Computed values

1. CPTiV (P63mc, No. 186): DFT-r2SCAN interband ε2 (3 eV) 15, interband ε2 (5 eV) 12
2. Pb2Te6Tl3U (C2/m, No. 12): r2SCAN+rVV10 field gradient Vzz (Pb) -3.34 ×10²¹ V/m², field gradient's asymmetry (Pb) 0.70
3. Au2RhZn2 (Cmmm, No. 65): DFT-r2SCAN mean interband ε2 from 800 to 2500 nm 35
4. cubic cesium hexaiodotitanate: DFT-HSE06 theoretical least direct gap 1.83 eV, theoretical band gap with spin-orbit coupling 1.63 eV, theoretical least direct gap with spin-orbit coupling 1.68 eV; vs experimental value: band gap 1.02 eV
5. Pd5SeZn (P4/mmm, No. 123): DFT-r2SCAN (remark: metallic, and in good metals electrons carry most of the heat) electronic thermal conductivity by Wiedemann Franz at 300 K 25 W/(m K), bulk over shear modulus 2.92, longitudinal sound speed 4.65 km/s, transverse sound speed 2.25 km/s, mean sound speed 2.53 km/s, Debye temperature 301 K, minimum lattice thermal conductivity 0.81 W/(m K)
6. rocksalt yttrium monoantimonide: r2SCAN+rVV10 reflectance (450 nm) 38 %, reflectance (550 nm) 39 %, reflectance (633 nm) 39 %, reflectance (650 nm) 40 %
7. CuTe4Y5 (I4/m, No. 87): DFT-HSE06 theoretical band gap 0.00 eV
8. Pd3RuSc10 (P63/mmc, No. 194): DFT-r2SCAN electrons per atom (filled shells, Sc 3d) 1.8, band centre from the Fermi level (filled shells, Sc 3d) -1.31 eV, electrons per atom (filled shells, Ru 4d) 7.7, band centre from the Fermi level (filled shells, Ru 4d) -2.56 eV, electrons per atom (filled shells, Pd 4d) 9.3, band centre from the Fermi level (filled shells, Pd 4d) -3.37 eV
9. Ag5Al2Au4 (P2/m, No. 10): DFT-r2SCAN permittivity at 633 nm (ε1) -15, permittivity at 633 nm (ε2) 17
10. Hf2NZr (Pnna, No. 52): DFT-r2SCAN shear modulus 94.8 GPa, Young's modulus 234 GPa, Poisson ratio 0.23, density 10.8 g/cm³, hydrostatic bulk modulus 147 GPa, universal anisotropy index 0.04
11. Bi2Pd15Sr2 (R-3m, No. 166): DFT-r2SCAN electrons per atom (filled shells, Pd 4d) 9.4, band centre from the Fermi level (filled shells, Pd 4d) -2.36 eV, electrons per atom (filled shells, Bi 6s) 1.8, band centre from the Fermi level (filled shells, Bi 6s) -10.81 eV, electrons per atom (filled shells, Bi 6p) 2.9, band centre from the Fermi level (filled shells, Bi 6p) -4.19 eV
12. AgO8S2V (R-3, No. 148): r2SCAN+U bulk over shear modulus 1.56, longitudinal sound speed 4.46 km/s, transverse sound speed 2.62 km/s, mean sound speed 2.91 km/s, Debye temperature 380 K, minimum lattice thermal conductivity 1.0 W/(m K)
13. Bi3In4Pb (I4/mcm, No. 140): r2SCAN+rVV10 resistivity times mean free path along worst axis 50.2 ×10⁻¹⁶ Ω m²
14. HfIrPtZn (I-4m2, No. 119): DFT-r2SCAN absorption of a small sphere in water (400 to 700 nm) 13 μm²/μm³, absorption of a small sphere in water (700 to 1350 nm) 3.2 μm²/μm³
15. BaCa3Pt (Pm-3m): DFT-r2SCAN sizes of spin moments (with spin-orbit coupling, Ba) 0.24 μB, net spin moment (with spin-orbit coupling) 0.89 μB per formula unit
16. Zr2Co3Ga4 (Fmmm): DFT-r2SCAN bulk modulus 130 GPa